At the HSE06 level, Sr2Pb2Ge2Sb3As (Cm) (remark: doubtful: it includes the strain energy of another functional's geometry) shows an E_mix (ref. Sr2Ge4Sb3As and Sr2Pb4Sb3As, both Cm) of 22.04 meV/atom.